{"compound": "Ru3CuAl4", "space_group": "P4/mmm", "method": "rMS-RPBEl", "DOS within ~0.4 eV of E_F [states/eV per atom]": 0.398}
{"compound": "Mn6SiGe3", "space_group": "R3m, #160", "method": "PET-OMat-S (machine-learned potential)", "bulk modulus B [GPa]": 114}
{"compound": "hafnium niobium carbide Hf2NbC3", "space_group": "I4/mmm, #139", "system": "(001)-oriented surface, 6.8 Å slab", "method": "LDA", "work function [eV]": 3.8}
{"compound": "CaAlSiH", "space_group": "P3m1, #156", "system": "(11-20)-oriented surface, 4.1 Å slab", "method": "r2SCAN", "valence band maximum below the vacuum level [eV]": 4.1}
{"compound": "Sr2GeAsSb", "space_group": "P-1, #2", "system": "(100)-oriented surface, 13.5 Å slab", "method": "r²SCAN+D3(BJ)-ATM", "specific surface energy [J m-2]": 0.6}
{"compound": "Cd4SeTe2S", "space_group": "Pm", "method": "LDA", "arithmetic mean of the Voigt and Reuss shear moduli [GPa]": 14.90, "Young's modulus (Voigt–Reuss–Hill average) [GPa]": 40.71, "maximum phonon frequency at Γ (simulation cell) [cm-1]": 261.2, "Voigt-Reuss-Hill Poisson ratio ν_VRH": 0.366, "aggregate compressional wave velocity V_P [km s⁻¹]": 3.512, "speed of sound (shear waves, polycrystal) [km s⁻¹]": 1.614}
{"compound": "calcium zinc gallium germanide Ca2Zn3GaGe4", "space_group": "C222, #21", "method": "HISS", "DOS within ~0.4 eV of E_F [states/eV per atom]": 0.159}
{"compound": "Zr6PdSn2 intermetallic", "space_group": "P31m, #157", "system": "Sn_i^0, 27-site supercell, all Δμ = 0 relative to the elemental phases", "method": "PBEsol", "E_f [eV]": 1.3}
{"compound": "MgIr8", "system": "(110) film, about 12 Å thick ({100} on the underlying cubic axes), with Co for the outermost Ir", "method": "r2SCAN", "work function [eV]": 4.1}
{"compound": "Sr2Pt3AuGa4 intermetallic", "space_group": "C222, #21", "system": "Ge_Ga (site 1 of 3), 1 out of 12", "method": "r²SCAN+SOC", "DOS within ~0.4 eV of E_F [states/eV per atom]": 0.456}
{"compound": "CsMg4P2As", "space_group": "P4/mmm, #123", "system": "Ge_As, 1 out of 4", "method": "MACE-MPA-0 (machine-learned potential)", "ΔE_sub [eV]": 1.3}
{"compound": "Sb2AsS2", "space_group": "C2/m, #12", "system": "two-dimensional crystal, 1-layer", "method": "SCAN+rVV10", "electron affinity [eV]": 3.5}